Calculated properties

Compound & System & Method & Remark & Wave number (harmonic) [cm^-1] \\
\hline
(101) surface of α-cristobalite SiO2 with 4.9 Q³ silanols/nm² & band of the bend of OH bonded to Hf (mixed with the torsion of OH bonded to Si; one mode per cell) at the reacting site after the step Hf-O-H* + AlMe3 → Hf-O-AlMe2* + CH4 (earlier: HfCl4 binds at O-H and loses Cl as HCl, then H2O replaces the grafted group's Cl with OH, releasing HCl (three times)), 1.6 nm² supercell & DFT (PBEsol) & such values missed their lab check in r2SCAN+rVV10; the product may have lower forms; less sure, as it couples to atoms that were held & 471 \\